DFT results

With SCAN0, we obtain for Na2ZnSiTe4 (space group I-4) a theoretical lowest direct band-gap energy E_dir of 3.535 eV.
With DFT-HSE06, we obtain for the lead bismuth niobium oxide Pb2BiNbO6 (space group C2/m) a theoretical lowest direct band-gap energy E_dir of 2.864 eV and a 50th-percentile optical transition energy of 6.824 eV.